DFT results

Compound	Space group	Functional	Frequency of the lowest Γ-point optical mode (negative values denote imaginary frequencies) [cm-1]
In5Ga2Sb3As4	R3m	PBEsol	21.64